crystal; symmetry; functional; result
triclinic C24H10Cr2F4O10P2; P-1, #2; r2SCAN+rVV10; "hole mass (at 15° from [1−10]) 12 m_e; hole mass (at 10° from [110]) 37 m_e"
monoclinic GdI2Cl; C2/m, #12; r2SCAN+rVV10; "hole mass (along [101]) 0.64 m_e; hole mass (along b) 2.3 m_e; hole mass (at 3° from [10−1]) 2.9 m_e"
CaFe2O4-type BaDy2O4; -; r2SCAN; "hole mass (along c) 2.3 m_e; hole mass (along b) 2.6 m_e; hole mass (along a) 5.8 m_e"
CuFeI2Cl2; C2; r2SCAN+U+rVV10; "hole mass (along a) 1.0 m_e; hole mass (normal to the ab plane) 13 m_e; hole mass (along b) 28 m_e"
tetragonal ZnMnTe2; P-4m2, #115; r2SCAN+rVV10; "hole mass (in the ab plane) 1.2 m_e; hole mass (along c) 1.2 m_e"
KYbO2; P63/mmc; r2SCAN; hole mass (in the ab plane) 1.9 m_e
orthorhombic MgMn2V2O8; Amm2, #38; r2SCAN+U; "hole mass (along c) 11 m_e; hole mass (along b) 14 m_e; hole mass (along a) 23 m_e"
orthorhombic BaCuScS3; Cmcm, #63; r2SCAN; "hole mass (along a) 0.43 m_e; hole mass (along c) 1.2 m_e; hole mass (along b) 2.4 m_e"
monoclinic ZnSb2; P2_1/c, #14; r2SCAN+rVV10; "hole mass (along c) 0.10 m_e; hole mass (normal to the bc plane) 0.48 m_e; hole mass (along b) 3.5 m_e"
monoclinic K2U3N6; C2/m, #12; r2SCAN; "hole mass (at 7° from c) 22 m_e; hole mass (at 7° from the normal to the bc plane) 31 m_e"
tetragonal Ag2MgTiS4; I-4, #82; r2SCAN; "hole mass (in the ab plane) 1.2 m_e; hole mass (along c) 1.8 m_e"
monoclinic Sr2ZnPoO6; C2/m, #12; r2SCAN; "hole mass (along b) 0.46 m_e; hole mass (at 2° from c) 1.2 m_e; hole mass (at 2° from the normal to the bc plane) 13 m_e"